Computed values

1. CrFePtNi [P4mm]: PET-OMat-S (machine-learned potential) heat of formation -0.05 eV per atom
2. Sn2CO6 [C222]: MACE-MPA-0 (machine-learned potential) (remark: doubtful: it relaxed to a cell whose proportions differ from the given one's by over 8%) heat of formation -1.23 eV per atom
3. GaPbO2 [P63/mmc]: LDA (remark: doubtful: it includes the strain energy of another functional's geometry) heat of formation -1.03 eV per atom
4. Na2YBiSb [P4/nmm]: GGA-PBEsol heat of formation -0.25 eV per atom
5. orthorhombic TiMoSi$_2$ [Pmmm, #47]: LDA heat of formation -0.42 eV per atom
6. BaSrTi2O6 [P4/mmm]: GGA-PBE heat of formation -3.11 eV per atom
7. HfZrO4 [P21/c]: GGA-PBE (remark: doubtful: it includes the strain energy of another functional's geometry) heat of formation -3.47 eV per atom
8. tetragonal Co$_2$NiIn [I4/mmm, #139]: LDA (remark: doubtful: it includes the strain energy of another functional's geometry) heat of formation 0.14 eV per atom
9. Fe6AgGe4 [R-3m]: GGA-PBE heat of formation -0.02 eV per atom
10. monoclinic Co$_2$Pd$_2$SiGe [Pm, #6]: PET-OMat-S (machine-learned potential) heat of formation -0.38 eV per atom
11. hexagonal TaReS$_2$Te$_2$ [P-6m2, #187]: PBE+D3(BJ) heat of formation -0.27 eV per atom
12. trigonal NbWSSe$_3$ [P3m1, #156]: GGA-PBE (remark: doubtful: it includes the strain energy of another functional's geometry) heat of formation -0.75 eV per atom
13. SnSi3C4 [Cm]: GGA-PBE (remark: doubtful: it includes the strain energy of another functional's geometry) heat of formation 0.12 eV per atom
14. CdGa2SnO6 [P-6m2]: r²SCAN heat of formation -1.36 eV per atom
15. ZnAl [Pm-3m]: PET-OMat-S (machine-learned potential) heat of formation 0.12 eV per atom
16. Sc2InGaO6 [R-3], R-3 order with 100% unlike pairs: GGA-PBEsol heat of formation -2.68 eV per atom
17. rhombohedral NaAu$_4$Sb$_2$ [R-3m, #166]: SevenNet-0 (machine-learned potential) heat of formation -0.18 eV per atom
18. tetragonal PbCdSe$_2$ [I4/mcm, #140]: MACE-MPA-0 (machine-learned potential) heat of formation -0.44 eV per atom
19. tetragonal SrAl$_2$SnO$_6$ [P4/mmm, #123]: r²SCAN heat of formation -2.54 eV per atom
20. Ca2MgH4Bi2O10 [P-1]: GGA-PBEsol heat of formation -1.63 eV per atom
21. Sn2Si4C5Ge [Pm]: GGA-PBE heat of formation 0.29 eV per atom
22. Ba3Hf2Te7 [I4/mmm]: LDA (remark: doubtful: it includes the strain energy of another functional's geometry) heat of formation -1.24 eV per atom
23. hexagonal CeNiGa [P-62m, #189]: PET-OMat-S (machine-learned potential) heat of formation -0.60 eV per atom
24. SnNb$_2$Se$_6$, atomically thin sheet: PET-MAD-S 1.6 (machine-learned potential) heat of formation -0.70 eV per atom